| formula | case | functional | remark | 0/-1 trap level above the Si₀.₇₅Ge₀.₂₅ valence band edge [eV] | E_CBM(Si₀.₇₅Ge₀.₂₅) − ε(0/-1) [eV] | thermodynamic transition level ε(0/-1) relative to the valence band maximum of amorphous SiO₂ [eV] | CTL (0/-1) depth below the a-SiO₂ CBM [eV] |
|---|---|---|---|---|---|---|---|
| a Ge vacancy near the interface of SiO2 on Si0.75Ge0.25(001) strained to Si | 4.7 Å into the Si0.75Ge0.25 from interface 2, at a site bonded to 1 Ge + 3 Si | DFT-HSE06 | one site in one model; a nearby site is lower; a lower state of another sort isn't counted; the defect moves or rebonds away from this site; not converged with the cell's size; this method missed its lab check | 0.26 | 0.65 | 4.67 | 2.80 |